Simulation summary

| crystal | space group | functional | result | expt. |
|---|---|---|---|---|
| NASICON-type NaZr2(PO4)3 | - | r2SCAN meta-GGA | density 3.17 g/cm³; energy above competing phases -41 meV/atom; cohesive energy 6.10 eV/atom | density 3.2 g/cm³ (ceramic, X-ray density, XRD Rietveld refinement) |
| Rb3Se5 | P1 | r²SCAN+rVV10 | density 3.90 g/cm³; energy above competing phases 57 meV/atom; cohesive energy 2.85 eV/atom | - |
| NaAg3O2 | Ibam | r2SCAN meta-GGA | density 6.62 g/cm³; energy above competing phases -25 meV/atom; cohesive energy 3.13 eV/atom | - |
| CsPrZnSe3 | Cmcm | r²SCAN+rVV10 | density 5.05 g/cm³; energy above competing phases -3 meV/atom | - |
| Y24Al7OsO48 | Cm | r2SCAN meta-GGA | density 5.19 g/cm³; energy above competing phases 55 meV/atom; cohesive energy 6.98 eV/atom | - |
| Ag8PtIn7Te8Se8 | P1 | r²SCAN+rVV10 | density 6.17 g/cm³; energy above competing phases 80 meV/atom; cohesive energy 3.20 eV/atom | - |
| Gd2AuGe | Amm2 | r2SCAN meta-GGA | density 9.95 g/cm³; energy above competing phases 2 meV/atom; cohesive energy 4.74 eV/atom; states at Fermi level 0.56 per eV per atom | - |
| BiInS3 | Pnma | r²SCAN+rVV10 | density 5.87 g/cm³; energy above competing phases 43 meV/atom; cohesive energy 3.44 eV/atom | - |
| YIn2Te4 | R-3m | r²SCAN+rVV10 | density 5.49 g/cm³; energy above competing phases 92 meV/atom; cohesive energy 3.59 eV/atom; states at Fermi level 0.48 per eV per atom | - |
| Ba3SrSb2O9 | P-1 | r2SCAN meta-GGA | density 5.99 g/cm³; energy above competing phases -42 meV/atom; cohesive energy 5.11 eV/atom | - |
| Ni2SnSe3 | P-3m1 | DFT-LDA | density 7.38 g/cm³; energy above competing phases 27 meV/atom; states at Fermi level 0.68 per eV per atom | - |
| SmBi3O6 | R3 | r2SCAN meta-GGA | density 8.94 g/cm³; energy above competing phases 54 meV/atom | - |
| SrAl2Ge2 | P-3m1 | r2SCAN meta-GGA | density 4.12 g/cm³; energy above competing phases -121 meV/atom; cohesive energy 3.84 eV/atom; states at Fermi level 0.05 per eV per atom | - |
| ordered Mg0.75Hg0.25Te | P-43m | r²SCAN+rVV10 | density 4.83 g/cm³; energy above competing phases 10 meV/atom; cohesive energy 2.83 eV/atom | - |
| Cu16Ga15OsSe24S8 | P1 | r2SCAN meta-GGA | density 5.46 g/cm³; energy above competing phases 38 meV/atom; cohesive energy 3.63 eV/atom; states at Fermi level 0.00 per eV per atom | - |
| MnSi2 | P4/mmm | r2SCAN meta-GGA | density 4.81 g/cm³; energy above competing phases 44 meV/atom; cohesive energy 4.38 eV/atom; states at Fermi level 0.35 per eV per atom | MnSi2 (tetragonal): density 5.24 g/cm³ |